Simulation summary

Q: What does DD-PBE0 on HSE06 geometries give for a Zn–Ge defect pair (Zn_Si–Ge_Si) in c-silicon (charge +1, spin 3/2, about C3v symmetry, nucleus: Si with 3 Si at 2.34 Å and 1 Zn at 2.44 Å, 2.44 Å from the atom with the most spin, mean of 3 alike) (remark: the ground state is unsure; probably depends on the cell's size; sensitive to the k-mesh)?
A: The site spin magnetisation (Voronoi-cell integration) is 0.202 electrons.